| crystal | space group | case | observed | theory | remark | m_e* [m₀] |
|---|---|---|---|---|---|---|
| trigonal gallium aluminum nitride Ga2AlN3 | P3m1, #156 | +1% biaxial strain parallel to (0001) | - | PBEsol | - | 0.20 |
| baddeleyite-type NbNO | - | +1.5% biaxial strain parallel to (001) | - | PBEsol | - | 1.10 |
| tetragonal magnesium zinc oxide MgZnO2 | P-4m2, #115 | - | - | WC | - | 0.25 |
| orthorhombic Al4As3Sb | Amm2, #38 | - | - | PBEsol | - | 0.10 |
| orthorhombic HZO | Pmmn, #59 | +0.75% biaxial strain parallel to (001) | - | r2SCAN | - | 0.97 |
| wurtzite-derived zinc silicon nitride | - | +0.5% biaxial strain parallel to (001) | - | PBE+D3(BJ)+U | - | 0.34 |
| orthorhombic TiSi3O8 | Cmmm, #65 | -2.4% biaxial strain parallel to (100) | - | PW91 | - | 1.73 |
| corundum-type indium oxide | R-3c, #167 | under +4.5% shear between [1-100] and [0001] | unstrained In2O3 (Ia-3): electron mass = 0.3 m_e (crystalline) | WC | - | 0.15 |
| monoclinic HfSnGeSi3N8 | Pm, #6 | at 6 gigapascals | - | WC | - | 0.43 |
| BiIn3Se3Te3 | - | sheet | - | PBEsol | doubtful: the gap is so narrow that the bands may be inverted | 0.58 |
| monoclinic lanthanum yttrium niobium oxide LaYNb2O8 | C2, #5 | +1.5% biaxial strain parallel to (010) | - | PBEsol | - | 1.24 |
| ZrSSe | P3m1 | - | - | LDA | - | 0.49 |
| hexagonal phosphorus pentafluoride | P63/mmc, #194 | under +4.5% shear between [1-100] and [0001] | - | rev-vdW-DF2 | - | 0.72 |
| GaAl2N3 | P3m1 | - | - | LDA | - | 0.30 |
| otavite (CdCO3) | R-3c | - | - | rVV10 | - | 0.54 |
| trigonal W4Se5Te3 | P3m1, #156 | - | - | LDA | - | 0.55 |
| trigonal indium scandium oxide InScO3 | P3m1, #156 | +2.4% biaxial strain parallel to (11-20) | - | r2SCAN | - | 0.36 |
| trigonal Ga8Se7S | P3m1, #156 | -3.6% biaxial strain in (0001), no Poisson relaxation | - | PBE+D3 | - | 0.50 |
| monoclinic yttrium tantalate | P21, #4 | - | - | PBEsol | - | 1.38 |
| Y2HfTiO7 | Cm | -3% biaxial strain in the (010) plane, other dimensions held | - | PBEsol | - | 4.71 |
| melilite-type Sr2MgGe2O7 | - | uniaxially strained by +1% along [001], zero transverse strain | - | r2SCAN | - | 0.42 |
| monoclinic Ga3AlP3As | Cm, #8 | uniaxially strained by +3% along [010], zero transverse strain | - | WC | doubtful | 0.10 |
| monoclinic rubidium fluorosulfite | P21/m, #11 | - | - | PBEsol | doubtful: the result may have an error that comes from the set-up or the analysis | 1.66 |
| rhombohedral KNbO3 | R3m | - | - | PBEsol | - | 0.67 |